Relaxed structures from a DFT study of Ni on B's site in Al7BN8 (Cm)

They can include metastable forms and reference structures, such as a clean host or a free molecule. Learned potentials proposed many of the starting structures, and made any amorphous part.

A periodic cell (Al42B5N48Ni, charge +3), relaxed in DD-RSH-CAM with forces of up to 0.16 eV/Å left:
96
Lattice="9.7657 0 0.0055 4.8829 -9.1373 0.0027 -0.0177 0 -10.5579" pbc="T T T"
N 7.994 -9.135 -10.531
Al 4.992 -6.083 -10.538
N 12.882 -6.093 -10.541
Al 9.876 -3.054 -10.536
N 8 -3.038 -10.542
Al 4.997 0 -10.539
Al 7.353 -7.606 -9.714
N 10.378 -7.59 -9.661
Al 12.255 -7.583 -9.659
Al 2.474 -1.528 -9.718
N 5.495 -1.548 -9.666
Al 7.373 -1.544 -9.664
N 5.476 -7.634 -9.65
Al 2.479 -4.617 -9.646
N 10.358 -4.592 -9.635
N 5.479 -4.546 -9.637
Al 7.363 -4.51 -9.639
N 10.363 -1.504 -9.649
Al 4.917 -7.557 -7.886
Al 9.886 -7.586 -7.884
N 7.956 -7.536 -7.918
Al 4.942 -4.584 -7.857
Al 9.827 -4.558 -7.855
N 3.077 -1.613 -7.93
Al 5.006 -1.558 -7.889
Al 9.801 -1.582 -7.886
N 12.775 -7.5 -7.804
N 3.027 -4.75 -7.803
N 7.91 -4.393 -7.796
N 7.892 -1.635 -7.808
N 5.535 -6.09 -6.997
N 10.593 -6.082 -7.013
B 12.215 -6.089 -7.008
Al 7.365 -6.007 -6.982
Al 2.481 -3.135 -6.989
N 5.712 -3.059 -7.017
B 7.335 -3.054 -7.005
N 10.417 -3.05 -6.996
N 0.719 -0.002 -7.016
Ni 2.612 -0.003 -7.029
N 5.467 -0.003 -6.998
Al 7.35 0 -6.985
N 12.735 -6.098 -5.409
N 7.855 -3.046 -5.412
Al 4.872 -6.091 -5.288
N 8.007 -6.093 -5.26
Al 9.893 -6.091 -5.265
N 3.125 -3.049 -5.267
Al 5.01 -3.048 -5.269
Al 9.757 -3.046 -5.285
N 7.994 -0.002 -5.261
Al 0.099 0 -5.211
N 2.995 0 -5.18
Al 4.911 0 -5.237
N 5.479 -7.583 -4.352
N 10.377 -7.626 -4.351
Al 12.262 -7.641 -4.373
N 5.487 -4.595 -4.366
Al 7.379 -4.594 -4.385
Al 2.496 -4.546 -4.39
N 10.369 -4.544 -4.364
N 5.496 -1.513 -4.355
Al 7.38 -1.498 -4.375
Al 7.362 -7.535 -4.309
Al 2.478 -1.606 -4.316
N 10.363 -1.555 -4.349
Al 4.965 -7.616 -2.578
Al 9.856 -7.602 -2.581
Al 4.973 -4.565 -2.598
Al 9.866 -4.566 -2.592
Al 4.981 -1.531 -2.583
Al 9.842 -1.516 -2.578
N 12.782 -7.756 -2.511
N 7.905 -7.456 -2.484
N 7.895 -4.703 -2.522
N 3.012 -4.442 -2.534
N 3.026 -1.688 -2.487
N 7.903 -1.389 -2.519
Al 7.393 -9.129 -1.696
B 12.247 -9.123 -1.707
N 5.693 -6.088 -1.737
B 7.382 -6.065 -1.7
N 10.411 -6.087 -1.724
Al 12.275 -6.086 -1.695
N 5.532 -3.06 -1.728
N 10.577 -3.05 -1.736
B 2.5 -3.046 -1.708
Al 7.394 -3.032 -1.697
N 0.656 -0.003 -1.732
N 5.696 -0.001 -1.742
N 7.855 -6.057 -0.164
N 2.975 -3.074 -0.171
N 12.749 -9.134 -0.149
Al 9.777 -6.084 0.006
Al 4.897 -3.053 0.002
Al 0.008 0 -0.005

A periodic cell (Al42B5N48Ni, charge +3), relaxed in DD-RSH-CAM with forces of up to 0.17 eV/Å left:
96
Lattice="9.7657 0 0.0055 4.8829 -9.1373 0.0027 -0.0177 0 -10.5579" pbc="T T T"
Al 4.959 -6.102 -10.514
N 12.869 -6.095 -10.544
Al 9.853 -3.077 -10.503
N 8 -3.038 -10.546
N 3.107 -0.021 -10.497
Al 4.988 -0.012 -10.52
N 10.38 -7.597 -9.661
Al 12.241 -7.59 -9.663
Al 7.346 -4.532 -9.661
Al 2.467 -1.558 -9.698
N 5.48 -1.573 -9.675
Al 7.342 -1.54 -9.679
N 5.46 -7.658 -9.634
Al 7.336 -7.659 -9.637
N 5.476 -4.564 -9.647
N 10.341 -4.622 -9.628
Al 12.223 -4.638 -9.623
N 10.357 -1.518 -9.648
Al 9.9 -7.576 -7.883
Al 4.865 -7.534 -7.892
N 7.989 -7.535 -7.902
Al 4.951 -4.586 -7.862
Al 9.815 -4.568 -7.856
N 3.091 -1.609 -7.922
Al 5.003 -1.566 -7.893
Al 9.749 -1.608 -7.908
N 12.745 -7.488 -7.806
N 3.03 -4.757 -7.803
N 7.903 -4.399 -7.822
N 7.854 -1.627 -7.843
Ni 7.492 -9.134 -7.02
Al 12.224 -9.129 -6.993
N 5.533 -6.098 -6.994
N 10.603 -6.075 -7.006
B 12.208 -6.073 -7
Al 7.367 -6.017 -6.995
Al 2.491 -3.135 -7.013
N 5.712 -3.062 -7.022
B 7.331 -3.018 -7.047
N 10.425 -3.05 -7.02
N 0.518 -0.01 -7.012
N 5.467 -0.004 -6.999
N 7.883 -2.963 -5.519
N 12.745 -6.083 -5.391
N 12.855 -9.114 -5.255
Al 4.874 -6.089 -5.274
N 8.024 -6.083 -5.268
Al 9.9 -6.088 -5.266
N 3.146 -3.061 -5.289
Al 5.018 -3.072 -5.266
Al 9.772 -3.03 -5.312
Al 4.947 -9.131 -5.166
N 7.92 -9.092 -5.174
Al 9.809 -9.12 -5.227
Al 7.453 -4.494 -4.559
Al 12.243 -7.613 -4.358
N 5.558 -4.612 -4.391
Al 2.471 -4.531 -4.419
N 10.361 -4.527 -4.375
Al 2.557 -1.571 -4.418
N 10.411 -1.555 -4.378
N 5.471 -1.524 -4.35
Al 7.342 -1.482 -4.425
N 5.477 -7.585 -4.326
N 10.374 -7.614 -4.335
Al 7.354 -7.514 -4.296
N 7.857 -4.288 -2.754
Al 4.905 -7.666 -2.571
Al 9.844 -7.589 -2.567
Al 5.865 -4.624 -2.594
Al 9.724 -4.548 -2.627
Al 4.896 -1.565 -2.583
Al 10.515 -1.589 -2.578
N 12.77 -7.697 -2.499
N 2.796 -4.395 -2.498
N 2.914 -1.619 -2.534
N 7.666 -1.183 -2.516
N 7.914 -7.477 -2.434
N 10.516 -9.133 -1.734
B 12.189 -9.035 -1.706
N 5.791 -6.226 -1.666
Al 12.206 -6.102 -1.674
N 10.363 -6.048 -1.74
N 5.551 -3.052 -1.723
N 10.59 -3.143 -1.672
Al 7.418 -2.857 -1.684
N 0.668 -0.022 -1.713
Al 7.419 -9.119 -1.648
B 2.407 -3.182 -1.605
B 7.259 -6.512 -1.465
N 12.731 -9.12 -0.148
N 7.858 -6.149 -0.133
N 2.974 -3.103 -0.147
Al 9.766 -6.109 -0.004
Al 4.878 -3.082 -0.019
Al 9.742 -0.024 -0.001

A periodic cell (Al42B5N48Ni, charge +2, net moment 3 μB), relaxed in DD-RSH-CAM with forces of up to 0.17 eV/Å left:
96
Lattice="9.7657 0 0.0055 4.8829 -9.1373 0.0027 -0.0177 0 -10.5579" pbc="T T T"
Al 4.997 -6.082 -10.535
N 12.891 -6.097 -10.536
Al 9.883 -3.051 -10.52
N 8.016 -3.045 -10.53
N 3.118 -0.006 -10.524
Al 4.998 -0.001 -10.541
Al 7.359 -7.615 -9.702
N 10.381 -7.586 -9.664
Al 12.247 -7.59 -9.672
Al 2.483 -4.617 -9.651
N 5.502 -1.553 -9.67
Al 2.483 -1.537 -9.707
Al 7.366 -1.546 -9.668
N 5.48 -7.634 -9.639
N 10.366 -4.596 -9.63
N 5.481 -4.543 -9.631
Al 7.358 -4.529 -9.648
N 10.367 -1.5 -9.633
Al 9.897 -7.577 -7.887
Al 4.876 -7.532 -7.902
N 7.987 -7.535 -7.917
Al 4.944 -4.582 -7.857
Al 9.828 -4.558 -7.854
N 3.103 -1.611 -7.921
Al 5.013 -1.562 -7.892
Al 9.758 -1.606 -7.896
N 12.749 -7.496 -7.805
N 3.026 -4.748 -7.798
N 7.91 -4.397 -7.798
N 7.862 -1.649 -7.805
N 5.534 -6.094 -6.994
N 10.595 -6.074 -7
B 12.208 -6.081 -6.999
Al 7.371 -6.021 -6.994
Al 2.488 -3.124 -6.99
N 5.713 -3.063 -7.009
B 7.323 -3.058 -7.014
N 10.417 -3.046 -6.993
N 0.527 -0.002 -7.012
Ni 2.615 -0.004 -7.011
N 5.462 -0.001 -6.991
Al 7.341 -0.003 -6.977
N 12.744 -6.099 -5.403
N 7.864 -3.046 -5.406
Al 4.871 -6.099 -5.28
N 8.008 -6.103 -5.265
Al 9.887 -6.097 -5.256
N 3.127 -3.041 -5.264
Al 5.006 -3.042 -5.261
Al 9.754 -3.035 -5.282
N 7.91 -9.136 -5.15
Al 9.805 -9.136 -5.21
Al 0.071 -0.002 -5.169
N 7.974 -0.004 -5.246
Al 12.253 -7.635 -4.351
N 5.487 -4.595 -4.362
Al 7.355 -4.601 -4.441
Al 2.521 -4.548 -4.4
N 10.374 -4.536 -4.366
Al 7.373 -1.511 -4.357
N 5.482 -7.586 -4.339
N 10.383 -7.617 -4.335
Al 7.363 -7.545 -4.29
Al 2.492 -1.596 -4.294
N 10.373 -1.554 -4.336
N 5.507 -1.516 -4.345
Al 4.948 -7.629 -2.561
Al 9.836 -7.596 -2.565
Al 4.942 -4.568 -2.588
Al 10.126 -4.524 -2.576
Al 4.979 -1.542 -2.571
Al 9.835 -1.492 -2.561
N 12.797 -7.75 -2.506
N 7.916 -7.47 -2.468
N 7.79 -4.763 -2.522
N 3.012 -4.454 -2.536
N 3.058 -1.683 -2.476
N 7.93 -1.395 -2.524
N 5.556 -9.132 -1.711
N 10.596 -9.131 -1.735
B 12.215 -9.114 -1.71
B 7.328 -6.159 -1.684
N 5.702 -6.093 -1.734
N 10.417 -6.074 -1.712
Al 12.28 -6.109 -1.691
N 5.576 -3.073 -1.731
B 2.502 -3.026 -1.696
Al 7.403 -2.981 -1.67
N 10.605 -2.998 -1.705
Al 2.508 -0.012 -1.69
N 2.998 -3.074 -0.156
N 7.859 -6.08 -0.145
N 7.871 -0.001 -0.136
Al 4.886 -9.136 0
Al 9.756 -6.083 0.006
Al 4.897 -3.06 -0.009

A periodic cell (Al42B5N48Ni, charge +1, net moment 2 μB), relaxed in DD-RSH-CAM:
96
Lattice="9.7657 0 0.0055 4.8829 -9.1373 0.0027 -0.0177 0 -10.5579" pbc="T T T"
Al 5.003 -6.078 -10.545
N 12.896 -6.093 -10.537
Al 9.885 -3.059 -10.541
N 8.013 -3.046 -10.538
N 3.119 0 -10.526
Al 5.001 -0.001 -10.543
Al 7.366 -7.602 -9.71
N 10.384 -7.588 -9.66
Al 12.251 -7.588 -9.678
Al 7.366 -1.553 -9.679
Al 2.481 -1.535 -9.711
N 5.499 -1.55 -9.663
N 5.486 -7.63 -9.641
Al 2.482 -4.618 -9.648
N 10.367 -4.597 -9.625
N 5.484 -4.541 -9.628
Al 7.365 -4.523 -9.646
N 10.365 -1.507 -9.635
Al 9.902 -7.576 -7.883
Al 4.881 -7.529 -7.903
N 7.99 -7.528 -7.918
Al 4.947 -4.58 -7.854
Al 9.831 -4.558 -7.852
N 3.103 -1.609 -7.92
Al 5.017 -1.56 -7.886
Al 9.757 -1.607 -7.895
N 12.756 -7.494 -7.804
N 3.029 -4.743 -7.792
N 7.912 -4.396 -7.79
N 7.864 -1.651 -7.805
Ni 7.502 -9.136 -7.011
N 5.536 -6.092 -6.994
N 10.596 -6.074 -6.996
B 12.215 -6.075 -6.985
Al 7.373 -6.014 -6.978
Al 2.487 -3.121 -6.979
N 5.709 -3.063 -7.001
B 7.332 -3.059 -6.993
N 10.416 -3.046 -6.99
N 0.531 -0.002 -7.014
N 5.473 0.001 -6.989
Al 7.352 -0.003 -6.978
N 12.746 -6.093 -5.402
N 7.862 -3.045 -5.405
Al 4.876 -6.092 -5.274
N 8.008 -6.093 -5.255
N 3.125 -3.044 -5.256
Al 9.758 -3.046 -5.27
Al 9.89 -6.085 -5.245
Al 5.007 -3.052 -5.249
Al 0.07 -0.002 -5.166
N 3.031 0.001 -5.158
Al 4.929 0 -5.21
N 7.975 -0.001 -5.245
N 5.499 -4.598 -4.361
Al 7.379 -4.596 -4.361
Al 2.496 -4.542 -4.363
N 10.382 -4.539 -4.357
N 5.489 -7.586 -4.342
N 10.392 -7.619 -4.339
Al 12.261 -7.63 -4.346
Al 7.372 -7.54 -4.29
Al 2.489 -1.597 -4.292
N 10.372 -1.552 -4.338
N 5.508 -1.519 -4.342
Al 7.378 -1.508 -4.348
Al 4.959 -7.621 -2.558
Al 9.851 -7.594 -2.562
Al 4.965 -4.556 -2.584
Al 9.847 -4.58 -2.58
Al 4.966 -1.543 -2.564
Al 9.843 -1.517 -2.554
N 12.81 -7.745 -2.509
N 7.929 -7.464 -2.478
N 7.928 -4.691 -2.524
N 3.047 -4.448 -2.526
N 3.045 -1.675 -2.481
N 7.928 -1.395 -2.51
N 5.714 -6.084 -1.734
B 7.35 -6.075 -1.714
N 10.436 -6.083 -1.71
Al 12.271 -6.089 -1.7
B 2.467 -3.065 -1.714
N 5.553 -3.054 -1.713
Al 7.388 -3.051 -1.702
N 10.597 -3.052 -1.729
N 0.671 0.001 -1.712
Al 2.508 -0.001 -1.698
N 5.713 0.001 -1.737
B 7.344 -0.002 -1.725
N 7.87 -6.062 -0.148
N 2.985 -3.077 -0.148
N 7.876 -0.002 -0.134
Al 9.77 -6.083 -0.004
Al 4.886 -3.054 -0.007
Al 0.006 -0.001 0

A periodic cell (Al42B5N48Ni, net moment 3 μB), relaxed in DD-RSH-CAM:
96
Lattice="9.7657 0 0.0055 4.8829 -9.1373 0.0027 -0.0177 0 -10.5579" pbc="T T T"
Al -0.005 0 -10.556
Al 5.002 -6.085 -10.539
N 12.894 -6.091 -10.535
Al 9.884 -3.053 -10.537
N 8.011 -3.046 -10.538
N 3.119 0 -10.524
Al 5.003 0 -10.539
Al 7.368 -7.6 -9.692
N 10.389 -7.587 -9.663
Al 12.254 -7.584 -9.663
N 5.506 -1.551 -9.666
Al 7.371 -1.554 -9.666
Al 2.485 -1.539 -9.696
N 5.483 -7.631 -9.634
Al 2.482 -4.614 -9.646
N 10.366 -4.596 -9.627
N 5.484 -4.542 -9.63
Al 7.366 -4.523 -9.644
N 10.366 -1.506 -9.632
Al 4.885 -7.58 -7.868
Al 9.886 -7.579 -7.882
N 8.001 -7.516 -7.924
Al 4.944 -4.588 -7.854
Al 9.827 -4.55 -7.851
N 3.118 -1.622 -7.927
Al 5.003 -1.559 -7.885
Al 9.768 -1.558 -7.866
N 12.748 -7.483 -7.802
N 3.027 -4.744 -7.795
N 7.91 -4.394 -7.792
N 7.864 -1.655 -7.805
N 5.537 -6.097 -6.996
N 10.594 -6.072 -7.001
B 12.211 -6.088 -7.002
Al 7.378 -6.024 -6.986
Al 2.495 -3.114 -6.99
N 5.712 -3.066 -7.004
B 7.328 -3.049 -7.005
N 10.42 -3.04 -6.993
N 0.586 -0.001 -7.018
Ni 2.521 0 -7.015
N 5.482 -0.001 -6.991
Al 7.356 0 -6.973
N 12.751 -6.095 -5.396
N 7.868 -3.043 -5.399
Al 4.881 -6.096 -5.276
N 8.008 -6.093 -5.253
Al 9.891 -6.089 -5.25
N 3.125 -3.044 -5.256
Al 5.008 -3.049 -5.253
Al 9.764 -3.043 -5.274
Al 0.063 -0.001 -5.229
Al 4.92 0 -5.216
N 7.961 0 -5.233
N 3.049 0 -5.146
N 5.497 -4.597 -4.359
Al 7.378 -4.595 -4.367
Al 2.496 -4.543 -4.37
N 10.38 -4.541 -4.356
N 5.485 -7.593 -4.346
Al 7.373 -7.557 -4.299
N 10.391 -7.616 -4.335
Al 12.258 -7.634 -4.347
Al 2.49 -1.581 -4.302
N 5.509 -1.522 -4.338
Al 7.375 -1.504 -4.349
N 10.368 -1.545 -4.344
Al 4.958 -7.626 -2.565
Al 9.847 -7.592 -2.562
Al 4.964 -4.561 -2.582
Al 9.847 -4.577 -2.579
Al 4.965 -1.545 -2.566
Al 9.842 -1.513 -2.563
N 12.808 -7.745 -2.505
N 7.926 -7.461 -2.479
N 7.929 -4.689 -2.527
N 3.046 -4.449 -2.53
N 3.043 -1.677 -2.482
N 7.926 -1.393 -2.508
N 5.714 -6.088 -1.733
B 7.352 -6.081 -1.71
N 10.438 -6.081 -1.711
Al 12.275 -6.089 -1.7
B 2.47 -3.058 -1.713
N 5.555 -3.056 -1.714
Al 7.392 -3.049 -1.702
N 10.597 -3.049 -1.73
N 0.673 0 -1.713
Al 2.51 0 -1.696
N 5.712 0 -1.737
B 7.348 -0.001 -1.718
N 2.986 -3.076 -0.151
N 7.869 -6.062 -0.147
N 7.881 -0.001 -0.127
Al 9.769 -6.086 -0.003
Al 4.887 -3.053 -0.006

A periodic cell (Al42B5N48Ni, charge -1, net moment 2 μB), relaxed in DD-RSH-CAM with forces of up to 0.13 eV/Å left:
96
Lattice="9.7657 0 0.0055 4.8829 -9.1373 0.0027 -0.0177 0 -10.5579" pbc="T T T"
Al 0.006 0.001 -10.552
Al 5.002 -6.083 -10.537
N 12.896 -6.088 -10.534
Al 9.885 -3.054 -10.535
N 8.013 -3.048 -10.537
N 3.118 -0.001 -10.519
Al 5.003 0 -10.539
Al 7.371 -7.584 -9.689
N 10.398 -7.589 -9.673
Al 12.256 -7.583 -9.661
Al 2.488 -1.557 -9.696
Al 7.374 -1.553 -9.666
N 5.518 -1.548 -9.678
N 5.48 -7.626 -9.634
Al 2.481 -4.613 -9.64
N 10.362 -4.597 -9.623
N 5.478 -4.539 -9.625
Al 7.363 -4.523 -9.637
N 10.363 -1.511 -9.632
N 8.038 -7.393 -7.985
N 3.159 -1.753 -7.996
Al 4.882 -7.593 -7.856
Al 9.877 -7.567 -7.888
Al 4.999 -1.575 -7.893
Al 9.764 -1.544 -7.854
N 12.734 -7.479 -7.806
N 3.021 -4.768 -7.79
Al 4.936 -4.587 -7.846
Al 9.819 -4.553 -7.844
N 7.904 -4.372 -7.789
N 7.853 -1.659 -7.81
N 5.535 -6.095 -6.995
N 10.6 -6.069 -6.996
B 12.211 -6.093 -7.01
Al 7.38 -6.016 -6.993
Al 2.497 -3.126 -6.997
N 5.718 -3.071 -6.999
B 7.327 -3.046 -7.013
N 10.417 -3.043 -6.994
N 0.5 0 -7.021
Ni 2.557 -0.004 -7.038
N 5.471 -0.002 -6.994
Al 7.362 -0.001 -6.97
N 12.754 -6.098 -5.39
N 7.873 -3.041 -5.394
Al 4.883 -6.099 -5.278
N 8.006 -6.09 -5.25
Al 9.888 -6.091 -5.253
N 3.123 -3.046 -5.254
Al 5.005 -3.048 -5.255
Al 9.767 -3.039 -5.275
Al 0.063 0 -5.248
Al 4.906 0 -5.204
N 7.948 -0.001 -5.219
N 7.956 -9.135 -5.037
N 5.498 -4.597 -4.36
Al 7.38 -4.592 -4.371
Al 2.497 -4.545 -4.375
N 10.381 -4.541 -4.357
N 5.482 -7.592 -4.344
Al 7.377 -7.567 -4.296
N 10.4 -7.608 -4.331
Al 12.26 -7.634 -4.344
Al 2.494 -1.569 -4.299
N 5.517 -1.53 -4.333
Al 7.377 -1.506 -4.346
N 10.365 -1.545 -4.341
Al 4.959 -7.626 -2.568
Al 9.84 -7.591 -2.566
Al 4.963 -4.562 -2.584
Al 9.845 -4.576 -2.582
Al 4.958 -1.547 -2.569
Al 9.844 -1.511 -2.565
N 12.808 -7.745 -2.498
N 7.92 -7.443 -2.465
N 7.928 -4.679 -2.532
N 3.046 -4.458 -2.536
N 3.038 -1.693 -2.471
N 7.927 -1.393 -2.5
N 5.56 -9.136 -1.712
N 5.71 -6.085 -1.733
B 7.355 -6.078 -1.706
N 10.436 -6.08 -1.712
Al 12.273 -6.09 -1.695
B 2.473 -3.062 -1.71
N 5.553 -3.057 -1.714
N 10.593 -3.051 -1.732
Al 7.39 -3.048 -1.699
Al 2.515 0.001 -1.697
N 5.71 0.001 -1.74
B 7.351 0 -1.713
N 7.868 -6.05 -0.159
N 2.984 -3.088 -0.167
N 7.892 0.001 -0.126
Al 9.768 -6.087 -0.001
Al 4.884 -3.05 -0.003

A periodic cell (Al42B5N48Ni, charge -2, net moment 1 μB), relaxed in DD-RSH-CAM:
96
Lattice="9.7657 0 0.0055 4.8829 -9.1373 0.0027 -0.0177 0 -10.5579" pbc="T T T"
N 3.123 0 -10.551
Al 4.997 -6.078 -10.542
N 12.89 -6.079 -10.54
N 8.007 -3.057 -10.543
Al 9.88 -3.058 -10.539
Al 5.003 0.001 -10.549
N 5.472 -7.622 -9.651
Al 7.368 -7.61 -9.671
N 10.412 -7.596 -9.686
Al 12.262 -7.58 -9.667
Al 7.379 -1.557 -9.67
Al 2.486 -1.528 -9.674
N 5.529 -1.54 -9.69
Al 2.477 -4.601 -9.638
N 10.355 -4.603 -9.63
N 5.472 -4.533 -9.633
Al 7.36 -4.536 -9.635
N 10.356 -1.514 -9.648
N 8.077 -7.317 -8.027
N 3.194 -1.822 -8.031
Al 4.886 -7.59 -7.868
Al 9.881 -7.572 -7.895
Al 4.928 -4.577 -7.851
Al 4.998 -1.565 -7.898
Al 9.768 -1.547 -7.864
N 12.734 -7.464 -7.815
N 3.015 -4.775 -7.787
Al 9.811 -4.56 -7.848
N 7.898 -4.363 -7.785
N 7.851 -1.673 -7.818
Ni 2.488 -0.003 -7.239
N 5.293 -9.136 -7.033
N 5.531 -6.088 -7.002
N 10.605 -6.069 -7
B 12.209 -6.096 -7.03
Al 7.378 -6.021 -6.998
Al 2.495 -3.117 -7.001
N 5.722 -3.067 -7.003
B 7.324 -3.044 -7.032
N 10.414 -3.048 -6.999
N 5.495 0 -6.998
Al 7.393 -0.001 -6.974
N 12.76 -6.1 -5.389
N 7.877 -3.038 -5.392
Al 4.884 -6.099 -5.284
N 8.007 -6.083 -5.254
Al 9.889 -6.091 -5.261
N 3.125 -3.054 -5.257
Al 5.006 -3.046 -5.263
Al 9.766 -3.038 -5.281
Al 0.078 0.001 -5.26
Al 4.884 0 -5.221
N 7.953 0 -5.212
N 3.096 0 -4.946
Al 2.5 -4.551 -4.378
N 5.502 -4.595 -4.366
Al 7.383 -4.587 -4.375
N 10.384 -4.542 -4.363
Al 7.378 -1.504 -4.352
N 5.481 -7.588 -4.349
Al 7.377 -7.569 -4.31
N 10.406 -7.603 -4.341
Al 12.261 -7.634 -4.35
Al 2.494 -1.568 -4.313
N 5.524 -1.534 -4.343
N 10.364 -1.548 -4.347
Al 4.96 -7.624 -2.576
Al 9.832 -7.589 -2.583
Al 4.959 -4.56 -2.592
Al 9.841 -4.576 -2.589
Al 4.948 -1.547 -2.586
Al 9.844 -1.513 -2.573
N 12.808 -7.746 -2.499
N 7.913 -7.424 -2.467
N 7.927 -4.669 -2.538
N 3.046 -4.47 -2.542
N 3.028 -1.714 -2.471
N 7.927 -1.393 -2.501
N 10.589 -9.136 -1.75
N 5.702 -6.081 -1.738
B 7.354 -6.088 -1.706
N 10.427 -6.08 -1.713
Al 12.265 -6.091 -1.701
B 2.472 -3.051 -1.709
N 5.544 -3.055 -1.716
N 10.585 -3.054 -1.735
Al 7.382 -3.047 -1.703
N 0.675 0.001 -1.725
Al 2.515 0 -1.723
B 7.35 -0.001 -1.725
N 7.851 -6.059 -0.172
N 2.969 -3.08 -0.176
N 7.892 0 -0.136
Al 9.752 -6.1 0.002
Al 4.869 -3.037 -0.001
Al 0.023 0 -0.001

A periodic cell (Al42B5N48Ni, charge -3), relaxed in DD-RSH-CAM:
96
Lattice="9.7657 0 0.0055 4.8829 -9.1373 0.0027 -0.0177 0 -10.5579" pbc="T T T"
Al 4.85 -3.042 -10.552
Al 4.885 -9.135 -10.548
N 7.998 -9.133 -10.528
Al 4.997 -6.08 -10.543
N 8 -3.062 -10.526
Al 9.875 -3.052 -10.532
Al 4.995 -0.007 -10.54
Al 7.372 -7.604 -9.662
N 10.411 -7.598 -9.689
Al 12.265 -7.584 -9.693
Al 2.482 -4.601 -9.664
N 5.524 -1.547 -9.672
N 5.477 -7.618 -9.642
N 10.358 -4.601 -9.633
N 5.479 -4.538 -9.624
Al 7.366 -4.545 -9.625
Al 7.375 -1.564 -9.646
Al 2.487 -1.522 -9.645
N 10.355 -1.512 -9.632
N 8.075 -7.318 -8.016
N 3.192 -1.807 -7.996
Al 4.88 -7.585 -7.861
Al 9.883 -7.568 -7.895
Al 4.997 -1.563 -7.881
Al 9.767 -1.547 -7.852
N 12.734 -7.471 -7.847
N 3.017 -4.766 -7.822
Al 4.927 -4.581 -7.844
Al 9.815 -4.561 -7.849
N 7.9 -4.366 -7.774
N 7.851 -1.676 -7.796
Ni 7.366 -9.131 -7.205
N 5.285 -9.134 -7.024
N 10.384 -9.132 -6.99
Al 12.284 -9.123 -6.959
N 5.531 -6.088 -6.986
N 10.597 -6.066 -7.013
B 12.219 -6.091 -7.042
Al 7.378 -6.023 -6.981
Al 2.502 -3.129 -6.988
N 5.723 -3.068 -6.992
N 10.417 -3.051 -6.994
B 7.33 -3.044 -7.011
N 12.744 -6.099 -5.512
N 7.886 -3.037 -5.384
Al 4.859 -6.101 -5.255
Al 9.905 -6.093 -5.259
Al 5.005 -3.047 -5.251
Al 9.782 -3.044 -5.268
Al 9.787 -9.131 -5.205
N 12.834 -9.116 -5.19
N 8.017 -6.084 -5.242
N 3.126 -3.075 -5.238
Al 0.075 0.001 -5.25
N 3.111 -0.005 -4.945
N 5.509 -4.588 -4.361
Al 7.386 -4.589 -4.362
N 10.396 -4.547 -4.354
N 5.492 -7.6 -4.348
Al 7.384 -7.576 -4.3
N 10.422 -7.599 -4.332
Al 12.296 -7.573 -4.306
Al 2.532 -4.609 -4.335
Al 2.501 -1.573 -4.3
N 5.526 -1.535 -4.333
Al 7.382 -1.495 -4.338
N 10.367 -1.548 -4.338
Al 4.915 -7.597 -2.581
Al 9.852 -7.597 -2.573
Al 4.915 -4.589 -2.593
Al 9.861 -4.571 -2.579
Al 4.941 -1.558 -2.572
Al 9.837 -1.504 -2.561
N 7.928 -7.425 -2.46
N 7.939 -4.682 -2.527
N 3.011 -4.328 -2.47
N 3.026 -1.673 -2.457
N 7.924 -1.434 -2.491
N 12.779 -7.875 -2.432
Al 12.311 -6.091 -1.794
N 5.551 -9.119 -1.717
Al 7.392 -9.12 -1.708
N 5.725 -6.083 -1.722
B 7.366 -6.086 -1.702
N 10.452 -6.082 -1.72
N 5.54 -3.075 -1.711
Al 7.378 -3.071 -1.694
B 2.481 -3.028 -1.697
N 10.57 -3.032 -1.719
N 5.692 -0.025 -1.734
B 7.35 -0.036 -1.706
N 7.869 -6.06 -0.163
N 2.969 -3.051 -0.144
N 7.891 -0.031 -0.104
Al 9.772 -6.099 -0.009
N 12.91 -6.081 -0.019
